Computed values

r2SCAN, against HSE06's band edges run on calcite-type AlBO3, nickel interstitial defect (Ni_i) finished: donor level below the CBM = 3.41 eV, energy of the defect's acceptor level (E_VBM = 0) = 7.13 eV, energy separation between the deepest defect level and the nearest band edge = 3.41 eV
r2SCAN, against HSE06's band edges run on BeSiN2 [No. 29], fluorine interstitial defect (F_i) finished: donor level below the CBM = 4.34 eV, energy separation between the deepest defect level and the nearest band edge = 2.41 eV, energy of the defect's acceptor level (E_VBM = 0) = 2.41 eV
r2SCAN, against HSE06's band edges run on KTaSi2O7 [P4bm], interstitial H finished: donor level below the CBM = 1.48 eV, energy separation between the deepest defect level and the nearest band edge = 1.48 eV, formation energy of H_i⁺ at the VBM relative to H2 gas = -2.73 eV
r2SCAN, against HSE06's band edges run on SiO2 [No. 72], copper interstitial defect (Cu_i) finished: donor level below the CBM = 1.79 eV, energy separation between the deepest defect level and the nearest band edge = 1.79 eV, energy of the defect's acceptor level (E_VBM = 0) = 5.83 eV
r2SCAN, against HSE06's band edges run on Mg2Al2O5 [Pmma], interstitial Cu finished: donor level below the CBM = 1.25 eV, energy separation between the deepest defect level and the nearest band edge = 1.54 eV
r2SCAN, against HSE06's band edges run on MgBe2S3 [No. 9], phosphorus substituting for sulfur (PS) finished: donor level below the CBM = 2.83 eV, energy separation between the deepest defect level and the nearest band edge = 1.79 eV, energy of the defect's acceptor level (E_VBM = 0) = 1.79 eV, classical energy barrier to non-radiative capture at the defect = 1.52 eV, acceptor PL peak energy = 1.79 eV
r2SCAN+rVV10, against HSE06's band edges run on Cd3BeTe4 [Pmn21], interstitial H finished: donor level below the CBM = 1.24 eV, energy of the defect's acceptor level (E_VBM = 0) = 0.84 eV, energy separation between the deepest defect level and the nearest band edge = 0.84 eV, H⁺ interstitial formation energy at the valence band edge = 1.15 eV
r2SCAN+rVV10, against HSE06's band edges run on As2Te2S [No. 166], germanium substituting for arsenic (GeAs) finished: donor level below the CBM = 0.82 eV, acceptor transition level of the dopant relative to the valence-band maximum = 0.19 eV, energy separation between the deepest defect level and the nearest band edge = 0.19 eV
r2SCAN, against HSE06's band edges run on Cd2BeO3 [No. 36], nitrogen substituting for oxygen (NO) finished: donor level below the CBM = 1.23 eV, energy separation between the deepest defect level and the nearest band edge = 0.92 eV, energy of the defect's acceptor level (E_VBM = 0) = 1.68 eV, classical energy barrier to non-radiative capture at the defect = 0.57 eV, acceptor PL peak energy = 1.12 eV
r2SCAN, against HSE06's band edges run on BaBeO2 [No. 167], gold interstitial defect (Au_i) finished: donor level below the CBM = 2.72 eV, energy of the defect's acceptor level (E_VBM = 0) = 2.51 eV, energy separation between the deepest defect level and the nearest band edge = 2.51 eV
r2SCAN, against HSE06's band edges run on Rb3TaO4 [No. 62], hydrogen interstitial defect (H_i) finished: donor level below the CBM = 1.35 eV, energy of the defect's acceptor level (E_VBM = 0) = 3.81 eV, energy separation between the deepest defect level and the nearest band edge = 1.35 eV, formation energy of H_i⁺ at the VBM relative to H2 gas = -2.28 eV
r2SCAN, against HSE06's band edges run on kyanite (Al2SiO5) [P-1], interstitial F finished: donor level below the CBM = 5.37 eV, energy of the defect's acceptor level (E_VBM = 0) = 2.33 eV, energy separation between the deepest defect level and the nearest band edge = 2.33 eV
r2SCAN, against HSE06's band edges run on NaAg3HfTe4 [No. 215], hydrogen interstitial defect (H_i) finished: donor level below the CBM = 1.64 eV, energy of the defect's acceptor level (E_VBM = 0) = 0.99 eV, energy separation between the deepest defect level and the nearest band edge = 0.99 eV, H⁺ interstitial formation energy at the valence band edge = 1.26 eV
r2SCAN+rVV10, against HSE06's band edges run on CuMgBeInTe4 [No. 82], hydrogen interstitial defect (H_i) finished: donor level below the CBM = 1.18 eV, energy of the defect's acceptor level (E_VBM = 0) = 0.72 eV, energy separation between the deepest defect level and the nearest band edge = 0.72 eV, H⁺ interstitial formation energy at the valence band edge = 1.16 eV
r2SCAN, against HSE06's band edges run on Al3BC [No. 62], hydrogen interstitial defect (H_i) finished: donor level below the CBM = 0.33 eV, energy of the defect's acceptor level (E_VBM = 0) = 0.68 eV, energy separation between the deepest defect level and the nearest band edge = 0.33 eV, H⁺ interstitial formation energy at the valence band edge = 1.19 eV
r2SCAN, against HSE06's band edges run on BeZnPo2 [No. 122], hydrogen interstitial defect (H_i) finished: donor level below the CBM = 0.84 eV, energy of the defect's acceptor level (E_VBM = 0) = 0.55 eV, energy separation between the deepest defect level and the nearest band edge = 0.55 eV, H⁺ interstitial formation energy at the valence band edge = 1.44 eV
r2SCAN, against HSE06's band edges run on Ga3Al4SbAs6 [No. 146], hydrogen interstitial defect (H_i) finished: donor level below the CBM = 1.24 eV, energy separation between the deepest defect level and the nearest band edge = 0.74 eV, energy of the defect's acceptor level (E_VBM = 0) = 0.74 eV, H⁺ interstitial formation energy at the valence band edge = 1.21 eV
r2SCAN, against HSE06's band edges run on CaAl12O19 [P63/mmc], N on O's site finished: donor level below the CBM = 5.76 eV, energy separation between the deepest defect level and the nearest band edge = 1.27 eV, energy of the defect's acceptor level (E_VBM = 0) = 1.27 eV, classical energy barrier to non-radiative capture at the defect = 1.97 eV, acceptor PL peak energy = 3.53 eV
r2SCAN, against HSE06's band edges run on Hg2Nb2O7 [No. 15], sodium substituting for mercury (NaHg) finished: donor level below the CBM = 3.02 eV, energy of the defect's acceptor level (E_VBM = 0) = 0.78 eV, energy separation between the deepest defect level and the nearest band edge = 0.78 eV
r2SCAN, against HSE06's band edges run on double perovskite Sr2AlTaO6, copper interstitial defect (Cu_i) finished: donor level below the CBM = 0.48 eV, energy of the defect's acceptor level (E_VBM = 0) = 4.72 eV, energy separation between the deepest defect level and the nearest band edge = 2.25 eV
r2SCAN, against HSE06's band edges run on ordered inverse spinel Mg2TiO4, oxygen monovacancy (VO) finished: donor level below the CBM = 1.16 eV, energy separation between the deepest defect level and the nearest band edge = 1.50 eV
r2SCAN, against HSE06's band edges run on Ag3TaTe4 [I-42m], interstitial H finished: donor level below the CBM = 0.52 eV, energy separation between the deepest defect level and the nearest band edge = 0.45 eV, energy of the defect's acceptor level (E_VBM = 0) = 0.45 eV, H⁺ interstitial formation energy at the valence band edge = 1.10 eV
r2SCAN, against HSE06's band edges run on Sr2TiGeO6 [No. 225], gold interstitial defect (Au_i) finished: donor level below the CBM = 1.07 eV, energy of the defect's acceptor level (E_VBM = 0) = 3.32 eV, energy separation between the deepest defect level and the nearest band edge = 2.13 eV
r2SCAN, against HSE06's band edges run on chalcopyrite BeGeAs2, hydrogen interstitial defect (H_i) finished: donor level below the CBM = 0.34 eV, energy of the defect's acceptor level (E_VBM = 0) = 0.96 eV, energy separation between the deepest defect level and the nearest band edge = 0.34 eV, H⁺ interstitial formation energy at the valence band edge = 1.48 eV